Computed values

The point defect Li$_{Mg}$ in MgO (magnesium oxide) (Fm$\bar{3}$m) (charge 0, spin 1/2, about C4v symmetry, nucleus: Mg with 6 O at 2.06 to 2.14 Å, 2.14 Å from the atom with the most spin, mean of 4 alike) was studied in HSE06 (remark: HSE06, which gave the structure, may spread the hole too far; the isotropic part lacks core polarization), where its principal ²⁵Mg hyperfine value (smallest in size) equals 1.84 MHz, its principal ²⁵Mg hyperfine value (middle in size) equals 2.39 MHz and its principal ²⁵Mg hyperfine value (largest in size) equals 2.40 MHz.